Computed values

When Ba3Al2N4 [Pnna] is calculated with r²SCAN+rVV10, the incompressibility is 87 GPa.

When ScRh2Si [No. 63] is calculated with DFT-r2SCAN, the calculated energy band gap is 0.00 eV.

When Zr4CuO2 [No. 63] is calculated with DFT-r2SCAN, the incompressibility is 172 GPa.

We ran DFT-r2SCAN on Ti4ZnAl11 [No. 99] and found that its net spin moment is 0.00 μ_B/atom.

We ran DFT-r2SCAN on Ag2TiO3 [No. 15] and found that its calculated energy band gap is 1.66 eV.

We ran r²SCAN+rVV10 on Ba3Pb2S7 [No. 14] and found that its net spin moment is 0.00 μ_B/atom.

When a dilute As solute in Ta2V3C4 [C2/m] is calculated with DFT-r2SCAN, the ΔH_sol(As on C site) is 2.24 eV, the enthalpy of solution of As substituting for C at the solubility limit is 3.03 eV and the misfit volume of substitutional arsenic on the carbon sublattice is 12.3 Å3.

We ran the study of adsorption in HSE06 (starting from r²SCAN's structures) on the (110) surface plane of Nb21S8 [No. 87] and found that its H adsorption energy (HSE06) is -1.38 eV.

We ran DFT-r2SCAN on the (112) surface of Tb2NiRh2 [Cmce] (no spin) and found that its surface energy γ is 1.53 J m-2.

We ran DFT-r2SCAN on Ta27S50 [No. 1] and found that its incompressibility is 66 GPa.

When SrMg2P2 [No. 164] is calculated with r²SCANh, the E_form is -1.17 eV atom⁻¹.

When Ba5Ca4Y4Mn4O21 [No. 87] is calculated with r²SCAN+U, the V/N is 14.2 Å³ per atom.

When Mg5Au4Ge [No. 123] is calculated with DFT-r2SCAN, the V/N is 17.8 Å³ per atom.

When La6MoO12 [No. 148] is calculated with r²SCAN+rVV10, the net spin moment is 0.00 μ_B/atom.

We ran DFT-PBEsol on the (201) surface plane of CeB4 [No. 127] and found that its surface energy γ is 2.39 J m-2.

We ran DFT-r2SCAN on La2NiAl6Si4 [No. 166] and found that its incompressibility is 86 GPa.

We ran r²SCAN+U+rVV10 on the (11-1) surface of NiTeO4 [P21/c] and found that its IP is 7.57 eV.

We ran r²SCAN+rVV10 on CaGe2O5 [P-1] and found that its E_form is -2.35 eV atom⁻¹.

We ran DFT-r2SCAN on the (021) surface of Ba24NiSn7O40 [I-4] and found that its surface energy γ is 0.62 J m-2.

When AgMg7V8O16 [No. 2] is calculated with DFT-r2SCAN, the maximum atomic magnetic moment μ_max is 2.08 μ_B, the magnetisation μ0M is 0.00 T, the absolute spin polarisation at the Fermi level is 0.00 % and the energy advantage of parallel spin alignment over the best alternative arrangement is -236 meV per magnetic atom.

We ran DFT-HSE06 on witherite (BaCO3) and found that its calculated energy band gap is 6.28 eV.

When a Zr dopant on a Nb site in NbS2Br2 [No. 12] is calculated with r²SCAN+rVV10, against HSE06's band edges, the energy separation between the deepest defect level and the nearest band edge is 0.78 eV, the defect donor level below the conduction band edge is 2.05 eV, the acceptor ionization energy is 1.56 eV, the classical capture barrier is 1.41 eV and the peak position of the acceptor luminescence band is 1.27 eV.

We ran DFT-r2SCAN on HfVN2 [No. 194] and found that its density is 9.97 g/cm³, its energy relative to the most stable decomposition products is 183 meV per atom and its cohesive energy (E_coh) is 6.61 eV atom⁻¹.

We ran r²SCAN+rVV10 on Ba2PtSn6 [No. 38] and found that its E_form is -0.56 eV atom⁻¹.

When a Zr dopant on an Y site in CsYI4 [No. 15] is calculated with the study of a defect in HSE06 (with r²SCAN+rVV10's lattice and size correction), the defect acceptor charge transition level (CTL) relative to EV from the HSE06 hybrid functional is 3.37 eV, the HSE06 energy separation between the deepest defect level and the nearest band edge is 1.93 eV and the HSE06 dopant donor ionization energy EC − ED is 1.93 eV.

We ran DFT-r2SCAN on the (210) surface plane of VFe2Be [No. 225] and found that its surface energy γ is 2.50 J m-2.

When high-temperature BaGeO3 is calculated with r²SCAN+rVV10, the elongation of the Wulff shape is 1.011, the flatness of the minimum-surface-energy crystal shape is 1.48, the largest {hkl} Wulff area fraction is 38 %, the ⟨γ⟩_Wulff is 0.74 J m-2, the formation energy at a particle size of 5 nm is -2.431 eV atom⁻¹ and the sphericity of the equilibrium crystal shape is 0.89.

When the (001) surface plane of orthorhombic SrGe2 is calculated with the study of adsorption in HSE06+D4 (starting from r²SCAN's structures), the adsorption energy of sulfur from HSE06 with the D4 dispersion correction is -0.85 eV and the difference in adsorption energies ΔE_ads(O) − ΔE_ads(S) from D4-corrected HSE06 is 0.773 eV.

We ran DFT-r2SCAN on Lu2IrGa8 [No. 123] and found that its calculated energy band gap is 0.00 eV.

When Y2GaCrO6 [No. 14] is calculated with DFT-r2SCAN, the density is 5.99 g/cm³, the energy relative to the most stable decomposition products is 18 meV per atom and the cohesive energy (E_coh) is 6.26 eV atom⁻¹.

We ran DFT-r2SCAN on PdV2O6 [No. 15] and found that its incompressibility is 59 GPa.

We ran DFT-r2SCAN on La2MgCo2 [Cmmm] and found that its maximum atomic magnetic moment μ_max is 1.60 μ_B, its magnetisation μ0M is 0.00 T, its absolute spin polarisation at the Fermi level is 0.00 % and its energy advantage of parallel spin alignment over the best alternative arrangement is -27 meV per magnetic atom.